Calculated properties

atomic silicon adsorbed as a layer on Ru(10-11), surface cell area 0.93 nm² by rev-vdW-DF2 => work function (17.3 per nm²) 4.85 eV, mean Bader charge per adsorbate (17.3 per nm²) 0.24 e, work function (19.4 per nm²) 4.61 eV, mean Bader charge per adsorbate (19.4 per nm²) 0.23 e
initially clean NiSi(010) (Pnma setting, b the shortest axis) after adsorption of 7.1 F/nm², 1.13 nm² surface cell by r²SCAN+rVV10 (remark: a rebuilt layer, which a real surface needn't reach; the starting surface has a lower form) => work function 6.16 eV, change in work function from the unmodified surface 1.38 eV
iridium [Fm-3m], freestanding 0.68 nm thick membrane with (110) surface orientation, made, slab of 5 atomic layers, ordered F adlayer (9.5 atoms/nm²) on the top surface by r²SCAN (remark: this method missed its lab check on elements' work functions; magnetic here, unlike the bulk, perhaps spuriously) => work function (mean of the top and bottom faces) 6.27 eV
C2H4 on RhAl(110) with mixed Al/Rh termination, surface cell area 1.01 nm² by rev-vdW-DF2 => work function (4.0 per nm²) 3.63 eV, mean Bader charge per adsorbate (4.0 per nm²) -0.19 e, work function (4.9 per nm²) 3.73 eV, mean Bader charge per adsorbate (4.9 per nm²) -0.26 e, work function (5.9 per nm²) 3.59 eV, mean Bader charge per adsorbate (5.9 per nm²) -0.27 e
H/Al(110) with 13.3 H atoms nm⁻² adsorbed on the originally clean surface, 0.90 nm² surface cell by r²SCAN+rVV10 (remark: a rebuilt layer, which a real surface needn't reach; this method missed its lab check on level shifts) => work function 4.53 eV, change in work function from the unmodified surface 0.36 eV
Au on W(100) in pseudomorphic registry, 1 monolayer by r²SCAN+rVV10 (remark: the slab's magnetism may be an artefact) => work function 5.07 eV, shortest distance from the first layer to substrate W 2.83 Å, Bader charge per atom of the first layer -0.52 e, magnitude of the top layer's Hirshfeld spin moment per atom 0.00 μB, top layer's d-band centre relative to the Fermi level -4.11 eV
W atom adsorbed on free-standing defective graphene with a tetravacancy, one C and its first-neighbour shell being absent, adatom at its adsorption site, supercell with 68 sheet atoms by r²SCAN+rVV10 => work function (on the atom's side) 4.79 eV
epitaxial Pd film lattice-matched in plane to the bare TiC(100) substrate, θ = 2 ML by r²SCAN+rVV10 => work function 5.31 eV, shortest distance from the first layer to substrate C 2.00 Å, Bader charge per atom of the first layer -0.10 e, magnitude of the top layer's Hirshfeld spin moment per atom 0.00 μB, top layer's d-band centre relative to the Fermi level -1.31 eV
bare Rh(111), 0.75 nm² cell by rev-vdW-DF2//r²SCAN+rVV10 (remark: r2SCAN+rVV10's magnetism here may be an artefact) => work function 5.44 eV
one Li atom on suspended graphene with a hexa-vacancy comprising one hexagonal ring, adatom at its adsorption site, supercell with 66 sheet atoms by r²SCAN+rVV10 => work function (on the atom's side) 4.35 eV
initially bare Ni(111), after adsorbing 1.6 H per nm², 0.62 nm² cell by RPBE//r²SCAN+rVV10 (remark: r2SCAN+rVV10 missed its lab check on level shifts) => work function 4.93 eV, change in work function from the unmodified surface 0.01 eV
Cl adatom overlayer on Co/Si-terminated CoSi(100), surface cell area 1.17 nm² by rev-vdW-DF2 (remark: the surface itself rearranges; at best metastable in rev-vdW-DF2; lies above a mixture of thinner and denser layers in rev-vdW-DF2; may be far too high, as forms that rebuild the surface were set aside) => work function (11.9 per nm²) 5.72 eV, mean Bader charge per adsorbate (11.9 per nm²) -0.60 e
CN adlayer on the Si-terminated RhSi(011) surface (MnP-type structure, axes b < a < c), surface cell area 1.58 nm² by rev-vdW-DF2 (remark: the surface itself rearranges; at best metastable in rev-vdW-DF2) => work function (11.4 per nm²) 8.91 eV, mean Bader charge per adsorbate (11.4 per nm²) -0.68 e
pseudomorphic Ru on Au(110), 2 monolayers by r²SCAN+rVV10 => work function 4.83 eV, shortest distance from the first layer to substrate Au 2.97 Å, Bader charge per atom of the first layer 0.11 e, magnitude of the top layer's Hirshfeld spin moment per atom 1.08 μB, top layer's d-band centre relative to the Fermi level -1.29 eV
Pt on Rh(110) in pseudomorphic registry, 1 monolayer by r²SCAN+rVV10 (remark: the slab's magnetism may be an artefact) => work function 5.28 eV, shortest distance from the first layer to substrate Rh 2.66 Å, Bader charge per atom of the first layer -0.21 e, magnitude of the top layer's Hirshfeld spin moment per atom 0.07 μB, top layer's d-band centre relative to the Fermi level -2.48 eV
pseudomorphic Ti on bare TaC(100), 1 monolayer by r²SCAN+rVV10 => work function 3.87 eV, shortest distance from the first layer to substrate C 2.04 Å, Bader charge per atom of the first layer 0.64 e, magnitude of the top layer's Hirshfeld spin moment per atom 1.14 μB, top layer's d-band centre relative to the Fermi level 1.11 eV
adsorbed CH3O on Si-terminated PtSi(011), with lattice axes ordered b < a < c, surface cell area 1.58 nm² by rev-vdW-DF2 (remark: the surface itself rearranges) => work function (5.7 per nm²) 3.97 eV, mean Bader charge per adsorbate (5.7 per nm²) -0.80 e, work function (6.3 per nm²) 3.85 eV, mean Bader charge per adsorbate (6.3 per nm²) -0.80 e
CH3C* adlayer on HfSi(210) (Si termination, b < c < a), surface cell area 1.07 nm² by rev-vdW-DF2 => work function (0.9 per nm²) 4.19 eV, mean Bader charge per adsorbate (0.9 per nm²) -1.48 e, work function (1.9 per nm²) 4.04 eV, mean Bader charge per adsorbate (1.9 per nm²) -1.48 e, work function (3.7 per nm²) 3.62 eV, mean Bader charge per adsorbate (3.7 per nm²) -1.50 e
pseudomorphic Pt on clean W-terminated WC(0001), θ = 2 ML by r²SCAN+rVV10 => work function 5.75 eV, shortest distance from the first layer to substrate W 2.67 Å, Bader charge per atom of the first layer -0.37 e, magnitude of the top layer's Hirshfeld spin moment per atom 0.00 μB, top layer's d-band centre relative to the Fermi level -1.92 eV
NH3 on IrAl(110) with mixed Al/Ir termination, surface cell area 1.02 nm² by rev-vdW-DF2 => work function (3.9 per nm²) 2.68 eV, mean Bader charge per adsorbate (3.9 per nm²) -0.02 e, work function (4.9 per nm²) 2.51 eV, mean Bader charge per adsorbate (4.9 per nm²) -0.03 e, work function (5.9 per nm²) 2.47 eV, mean Bader charge per adsorbate (5.9 per nm²) -0.07 e
titanium disilicide [Fddd], freestanding 0.62 nm thick membrane with (010) surface orientation, made, thickness of 9 atomic layers, both outermost layers Si, each 0.72 Å from the subsurface Ti layer as cut, lattice parameters ordered a < b < c by r²SCAN (remark: this method missed its lab check on elements' work functions) => work function 4.60 eV
adlayer of iPr-amd on Al-terminated θ-CuAl2(001), 1.83 nm² cell, iPr-amd: N,N'-diisopropylacetamidinate by rev-vdW-DF2 => work function (2.2 per nm²) 2.36 eV, mean Bader charge per adsorbate (2.2 per nm²) -1.06 e
adlayer of EtCp on Mo(110), surface cell area 1.12 nm² by rev-vdW-DF2 => work function (3.6 per nm²) 3.35 eV, mean Bader charge per adsorbate (3.6 per nm²) -1.12 e
Co [P63/mmc], free-standing 0.43 nm thick (10-10) film, 4 atomic layers, both faces Co-terminated and cut 0.71 Å above the next layer by r²SCAN on rescaled PBEsol geometries (remark: this method missed its lab check on elements' work functions) => work function 4.70 eV